| Compound | System | Theory | Remark | Reaction energy of ligand uptake [eV] |
|---|---|---|---|---|
| surface-fluorinated wurtzite ZnO(10-10), θ(F) = 11.9 nm⁻² | reaction Zn(tfac)* + F* + Htfac(g) → Zn(tfac)2* + HF(g) (tfac = trifluoroacetylacetonate) at a top Zn atom (originally bonded to 4 F and 1 O), 1.34 nm² cell | r²SCAN+rVV10 | not checked against measurements; the surface is metastable, as it has a lower form | -0.52 |
| α-phase AlF₃(11-20) | reaction Al* + F* + H(Me2amd)(g) → Al(Me2amd)* + HF(g) (Me2amd = N,N'-dimethylacetamidinate) at a top Al atom (originally bonded to 5 F), 1.39 nm² cell | HSE06-D3(BJ)//r²SCAN+rVV10 | not checked against measurements | -0.90 |
| CdF2(111) | reaction Cd(CH3)* + F* + CH4(g) → Cd(CH3)2* + HF(g) at a top Cd atom (originally bonded to 7 F), 1.50 nm² cell | RPBE//r²SCAN+rVV10 | not checked against measurements; a state may be metastable | 2.72 |
| (01-12) InF₃ surface | reaction In* + F* + SiH4(g) → InH* + SiH3F(g) at a top In atom (originally bonded to 6 F), 1.17 nm² cell | ωB97M-V//r²SCAN+rVV10 | not checked against measurements; a state may be metastable | 0.16 |